compound & symmetry & system & method & remark & result \\
\hline
zinc-blende GaAs & F-43m & interstitial N, charge -1, Cs symmetry & HSE06 at r2SCAN's lattice & - & bond length N-As (at the defect, 64-site cell, one k-point) 1.840 Å \\
amorphous oxide with a metal composition of In:Ga:Zn = 2:3:1 & - & O atom (bonded to 1 In and 2 Ga; 3.93 Å from the defect) at an O vacancy holding two H (charge 0; as two H on metals; the missing O was bonded to 1 In and 2 Ga; nearest metals Ga at 2.0 Å, In at 2.1 Å, Ga at 2.5 Å, In at 3.0 Å and Ga at 3.4 Å) & r²SCAN & not checked against measurements; a learned potential made the glass; with the core hole its sign may differ & initial-state O 1s binding-energy shift (relative to its element's mean in the defect-free film) -0.33 eV; initial-state O 1s binding-energy shift (relative to the same atom without the defect) 0.14 eV \\